Calculated properties

Ta-Nb-Ru compound TaNbRu$_4$ in No. 164 | r²SCAN | enthalpy of formation -0.1 eV/atom